| compound | space group | system | method | remark | result |
|---|---|---|---|---|---|
| Sr2SnSeS3 | Ama2 | electrons | HSE06 + spin-orbit coupling | - | Seebeck coefficient S at T = 600 K and doping concentration 1e+18 cm⁻³ -492 uV/K; Seebeck coefficient S at T = 600 K and doping concentration 1e+19 cm⁻³ -299 uV/K; Seebeck coefficient S at T = 600 K and doping concentration 1e+20 cm⁻³ -141 uV/K; Seebeck coefficient S at T = 600 K and doping concentration 1e+21 cm⁻³ -62 uV/K |
| AlInSe₄Zn | I4̄, No. 82 | - | r2SCAN meta-GGA | signs depend on the cell's orientation | SHG tensor component d14 27.2 pm/V; SHG tensor component d31 -4.63 pm/V |
| IO₃Tl | R3m, No. 160 | electrons in the conduction band | HSE06 + spin-orbit coupling | - | (PF/τ)_max (600 K, abs(S) ≥ 100 μV/K) 7.8 ×10¹⁰ W/(m K² s); (PF/τ)_max (900 K, abs(S) ≥ 100 μV/K) 18 ×10¹⁰ W/(m K² s) |
| MgCN2 | R-3m | electrons | HSE06 + spin-orbit coupling | - | Seebeck coefficient S at T = 300 K and doping concentration 1e+18 cm⁻³ -588 uV/K; Seebeck coefficient S at T = 300 K and doping concentration 1e+19 cm⁻³ -391 uV/K; Seebeck coefficient S at T = 300 K and doping concentration 1e+20 cm⁻³ -200 uV/K; Seebeck coefficient S at T = 300 K and doping concentration 1e+21 cm⁻³ -61 uV/K |
| Sr3MgCoO6 | C2/c | - | r2SCAN+U | - | square root of the per-axis mean-square displacement (MSD) of Sr at 298 K 0.071 angstrom; square root of the per-axis mean-square displacement (MSD) of Mg at 298 K 0.074 angstrom; square root of the per-axis mean-square displacement (MSD) of Co at 298 K 0.056 angstrom; square root of the per-axis mean-square displacement (MSD) of O at 298 K 0.078 angstrom |
| Cd₃HgSe₄ | P4̄3m, No. 215 | p-type carriers | HSE06 + spin-orbit coupling | - | Seebeck coefficient S at T = 600 K and doping concentration 1e+18 cm⁻³ 593 uV/K; Seebeck coefficient S at T = 600 K and doping concentration 1e+19 cm⁻³ 396 uV/K; Seebeck coefficient S at T = 600 K and doping concentration 1e+20 cm⁻³ 210 uV/K; Seebeck coefficient S at T = 600 K and doping concentration 1e+21 cm⁻³ 86 uV/K |
| AlH3 | Fd-3m | - | r2SCAN meta-GGA | - | vibrational free energy at 50 K 174 meV atom⁻¹; vibrational free energy at 100 K 173 meV atom⁻¹; vibrational free energy at 200 K 170 meV atom⁻¹; vibrational free energy at 298 K 164 meV atom⁻¹; vibrational free energy at 600 K 126 meV atom⁻¹; vibrational free energy at 1000 K 36 meV atom⁻¹ |
| As₂Br₁₂Cs₅ | R3̄m, No. 166 | - | r2SCAN+rVV10 | - | NN As–Br separation 2.57 angstrom; NN Cs–Br separation 3.55 angstrom |
| As₂Ba₅OS | Cmc2₁, No. 36 | p-type carriers | HSE06 + spin-orbit coupling | - | Seebeck coefficient S at T = 600 K and doping concentration 1e+18 cm⁻³ 507 uV/K; Seebeck coefficient S at T = 600 K and doping concentration 1e+19 cm⁻³ 311 uV/K; Seebeck coefficient S at T = 600 K and doping concentration 1e+20 cm⁻³ 134 uV/K; Seebeck coefficient S at T = 600 K and doping concentration 1e+21 cm⁻³ 46 uV/K |
| Ag₂AlTe₃ | Cc, No. 9 | - | r2SCAN+rVV10 | - | square root of the per-axis mean-square displacement (MSD) of Ag at 0 K 0.052 angstrom; square root of the per-axis mean-square displacement (MSD) of Al at 0 K 0.058 angstrom; square root of the per-axis mean-square displacement (MSD) of Te at 0 K 0.044 angstrom |
| Ag₃BiTe₃ | R3̄, No. 148 | - | r2SCAN and r2SCAN+rVV10 | - | ωLO,max 140 cm-1 |
| Ag₂Si₂Sr | I4/mmm, No. 139 | - | r2SCAN meta-GGA | - | compressive thermal stress along a per unit temperature rise in a fixed cell at 300 K 4.0 MPa/K; thermal pressure coefficient along the b axis at 300 K 4.0 MPa/K; thermal pressure coefficient along the c axis at 300 K 3.3 MPa/K |
| MgTe₂Zn | Cm, No. 8 | - | r2SCAN and r2SCAN+rVV10 | signs depend on the cell's orientation | r13 (ionic) 0.14 pm/V; r51 (ionic) -0.07 pm/V; r21 (ionic) -0.15 pm/V; r11 (ionic) -0.17 pm/V; r62 (ionic) -0.04 pm/V; r33 (ionic) -0.12 pm/V |
| CdMgS₂ | R3m, No. 160 | T/K = 300 | r2SCAN meta-GGA | - | size of cubic forces relative to harmonic forces in per cent for classical thermal motion 22; percent of heat-carrying phonon scattering due to four-phonon processes 16; coherence contribution to lattice thermal conductivity in percent 1 |
| InO₆Sr₂Ta | I4/m, No. 87 | - | HSE06 hybrid DFT | - | high-frequency relative permittivity 3.92; n 1.98; birefringence magnitude 0.021; optical reflectivity at photon energies below Eg 0.108; αe 15.8 Å³ per formula unit |
| BeTe₄Zn₃ | P4̄3m, No. 215 | - | r2SCAN+rVV10 and r2SCAN | - | wavenumber of the most intense infrared band 419 cm-1; infrared intensity IIR of the strongest IR-active phonon 883 km/mol; total integrated IR intensity 1639 km/mol; ωLO,max 431 cm-1 |
| wurtzite-kesterite Cu₂S₄SiZn | - | T/K = 600 | r2SCAN meta-GGA | - | lattice thermal conductivity 2.8 W m⁻¹ K⁻¹; isotopically pure κph 2.8 W m⁻¹ K⁻¹; lattice thermal conductivity of a polycrystal with 100 nm grains 1.6 W m⁻¹ K⁻¹; thermal diffusivity due to phonons 1.2 mm²/s; isochoric heat capacity per unit volume 2.23 MJ/(m³ K); anharmonic linewidth/frequency (heat-capacity-weighted, %) 5.9 |
| GeO₄Pd | C2/m, No. 12 | - | r2SCAN and r2SCAN+rVV10 | - | high-frequency relative permittivity 5.92; ε_ion 4.70; n 2.43; birefringence magnitude 0.915; optical reflectivity at photon energies below Eg 0.174; αe 9.81 Å³ per formula unit |
| LaMoN₃ | R3c, No. 161 | - | r2SCAN + spin-orbit coupling | The undoped crystal's own electrons and holes change the coefficient by 10 μV/K or more up to 10¹⁸ per cm³ at 900 K, and the second set's often at heavier doping and lower temperature too. Those values hang on the gap, and on giving electrons and holes the same relaxation time. r2SCAN usually makes a gap too narrow. HSE06 gives these bands a gap of 1.91 eV | 900 K intrinsic carrier concentration 1.2e+17 per cm³ |
| C₄MnN₆ | P4₂/mnm, No. 136 | - | r2SCAN meta-GGA | - | avg. on-site spring constant k of Mn 116 N/m; avg. on-site spring constant k of C 942 N/m; avg. on-site spring constant k of N 628 N/m |
| CoCuHfS₄ | Imma, No. 74 | - | r2SCAN meta-GGA | has imaginary modes | min. phonon freq. (imag. as negative) -27 cm-1; maximum phonon frequency 413 cm-1 |
| F₉MoOSb | P2₁/c, No. 14 | - | r2SCAN+rVV10 | - | avg. on-site spring constant k of Mo 955 N/m; avg. on-site spring constant k of Sb 806 N/m; avg. on-site spring constant k of O 360 N/m; avg. on-site spring constant k of F 178 N/m |
| BaIn₂Ir | Cmcm, No. 63 | - | PBEsol + spin-orbit coupling | - | electrical resistivity along the a axis at 300 K 30 μΩ-cm; 300 K resistivity in the b direction 89 μΩ-cm; resistivity parallel to c at 300 K 56 μΩ-cm |
| Bi₂O₄Zn | C2/m, No. 12 | - | r2SCAN+rVV10 | - | vibrational free energy at 50 K 48 meV atom⁻¹; vibrational free energy at 100 K 45 meV atom⁻¹; vibrational free energy at 200 K 29 meV atom⁻¹; vibrational free energy at 298 K 4 meV atom⁻¹; vibrational free energy at 600 K -110 meV atom⁻¹; vibrational free energy at 1000 K -319 meV atom⁻¹ |